According to DFT (r2SCAN), a self-trapped electron in Ca3Ge2P4 (space group P21/c) (remark: no self-trapped carrier was found) has a trapping energy of 0.00 eV.
According to hybrid DFT (HSE06), a fluorine substitutional on oxygen adjacent to interstitial fluorine in α-quartz silica (space group P3_221, No. 154) (remark: F_i can rearrange into a lower defect) has a binding energy (positive if they attract) (Fermi level at mid-gap) of 3.17 eV and a binding energy (positive if they attract) (Fermi level at the conduction band's bottom) of -0.61 eV.
According to r2SCAN with HSE06 band edges, a fluorine substitutional on selenium in cubic RhSbSe (space group P2_13, No. 198) (at the allowed chemical potentials that minimize its formation energy) (remark: further charges may be stable) has a formation energy with Fermi level at valence band top (charge +1) of 0.67 eV and a formation energy with Fermi level at valence band top (charge 0) of 1.81 eV.
According to hybrid DFT (HSE06), Cd on Ga's site next to P on N's site in wurtzite GaN (space group P63mc) (remark: Cd_Ga–P_N(+5) can rearrange into a lower defect; Cd_Ga–P_N(+5) may not be converged; Cd_Ga–P_N(+4) can rearrange into a lower defect; Cd_Ga–P_N(+4) may not be converged; Cd_Ga–P_N can rearrange into a lower defect) has a transition level above valence band (+5/+4) of 0.51 eV and a transition level below conduction band (+5/+4) of 2.69 eV.
At the DFT (r2SCAN) level, the (100) cubic HoAuPb surface (space group F-43m, No. 216) (half a layer of Au termination above HoPb) shows a tensile surface stress averaged over directions of 0.4 N/m.
At the DFT (r2SCAN) level, the (10-11) surface of ScTe (space group P63/mmc) (ending in half a plane of Te over Te and Sc) shows a surface energy of 0.70 J/m².
At the r2SCAN with HSE06 band edges level, F on S's site in NaLaGa4S8 (space group Fddd) (site 32h at 0.0 0.34 0.5, in the growth that favours it most) shows a formation energy with Fermi level at valence band top (charge +1) of -0.44 eV and a formation energy with Fermi level at valence band top (charge -1) of 4.23 eV.
According to DFT (r2SCAN), a vacancy on the titanium sublattice in antiferrodistortive strontium titanate (remark: sensitive to the host's soft mode; the perfect host can distort, which the reference lacks; the host may rearrange around v_Ti(0); v_Ti can rearrange into a lower defect) has a metastable transition level above valence band (0/-1) of 0.61 eV.
At the DFT (r2SCAN) level, the (11-20) surface of Ba3CaRuO6 (space group R-3c) (ending in 2 Ba over 2 O, from the bulk band edges) (remark: The ionisation energy lies outside the usual range, so it may be wrong) shows an ionization energy of 1.64 eV.
At the hybrid DFT (HSE06) level, a cobalt substitutional on aluminum in orthorhombic Ca3AlP3 (space group Pnma, No. 62) shows a transition level above valence band (0/-1) of 0.14 eV, a transition level below conduction band (0/-1) of 1.42 eV, a transition level above valence band (-1/-2) of 1.55 eV and a transition level below conduction band (-1/-2) of 0.01 eV.
According to DFT (r2SCAN), the (001) surface of La2Co3NiP4 (space group P-4m2) (ending in half a plane of La over P and, on the other side, ending in half a plane of La over Co) has a mean surface energy of 1.72 J/m² and a mean tensile surface stress averaged over directions of 1.6 N/m.
According to DFT (r2SCAN), Pt and Si on each other's sites in Pt3Si (space group C2/m) (charge: 0) has an energy to exchange two nearby atoms of 1.89 eV.
At the r2SCAN with HSE06 band edges level, Ni on Ta's site in Ta3N5 (space group Cmcm) (site 8f at 0 0.13 0.56, in equilibrium with the phases into which the crystal would decompose) (remark: further charges may be stable) shows a formation energy with Fermi level in mid gap of 5.20 eV.
At the r2SCAN+rVV10 with HSE06 band edges level, potassium on the neodymium site in rhombohedral KNdS2 (space group R-3m, No. 166) (at the allowed chemical potentials that minimize its formation energy) (remark: further charges may be stable) shows a formation energy with Fermi level at valence band top (charge -1) of 2.85 eV and a formation energy with Fermi level at valence band top (charge -2) of 3.82 eV.
At the DFT (r2SCAN) level, the (116) K2NiF4-type Rb2MgF4 surface (RbF termination above half a layer of F and Mg) shows a surface energy of 0.45 J/m².
According to r2SCAN with HSE06 band edges, an indium substitutional on germanium in triclinic ordered Ge0.1875Si0.8125 (space group P1, No. 1) (at (0.5, 0.82, 0.06), Wyckoff 1a) has a transition level above valence band (0/-1) of 0.08 eV and a transition level below conduction band (0/-1) of 1.03 eV.
According to r2SCAN with HSE06 band edges, interstitial Ga in InGa3O6 (space group P-1) (remark: further charges may be stable) has a transition level above valence band (+3/+2) of 3.63 eV, a transition level below conduction band (+3/+2) of 0.13 eV, a transition level above valence band (+2/+1) of 3.67 eV, a transition level below conduction band (+2/+1) of 0.09 eV, a transition level above valence band (+1/0) of 3.73 eV and a transition level below conduction band (+1/0) of 0.03 eV.
According to DFT (r2SCAN), the (010) surface of BaCuSn2 (space group Cmcm) (ending in half a plane of Ba over Cu and, on the other side, ending in half a plane of Ba over Sn) has a mean surface energy of 0.84 J/m² and a mean tensile surface stress averaged over directions of 0.1 N/m.
According to DFT (r2SCAN), the (10-1) surface of Ti3Ni4P4 (space group Pm) (ending in P over Ti and, on the other side, ending in TiP over Ti) has a mean surface energy of 2.08 J/m² and a mean tensile surface stress averaged over directions of 1.0 N/m.
According to DFT (r2SCAN), the (001) monoclinic NdCrOSe2 surface (space group C2/m, No. 12) (Se termination above Cr) has a work function of 5.63 eV.
According to RPA+ on HSE06's orbitals, carbon-vacancy-assisted migration of carbon-site oxygen in silicon carbide (4H, neutral) (remark: this method missed its lab check) has a migration barrier (within the (0 0 1) plane) of 3.22 eV.
According to DFT (r2SCAN), the (110) chalcopyrite magnesium germanium arsenide surface (As termination above MgGe) has an outer atoms move out from slab middle (As) of 0.31 Å.
According to r2SCAN with HSE06 band edges, a nickel substitutional on vanadium in orthorhombic SrVO2(SeO3)F (space group Pbca, No. 61) (at the allowed chemical potentials that minimize its formation energy) (remark: further charges may be stable) has a formation energy with Fermi level at valence band top (charge +3) of 0.82 eV, a formation energy with Fermi level at valence band top (charge +2) of 1.18 eV, a formation energy with Fermi level at valence band top (charge +1) of 1.50 eV, a formation energy with Fermi level at valence band top (charge 0) of 3.16 eV, a formation energy with Fermi level at valence band top (charge -1) of 6.03 eV and a formation energy with Fermi level at valence band top (charge -2) of 9.24 eV.
According to r2SCAN+rVV10 with HSE06 band edges, Te on I's site in HfI4 (space group C2/c) (site 8f at 0.17 0.12 0.37, in the growth that favours it most) has a formation energy with Fermi level in mid gap of 1.24 eV.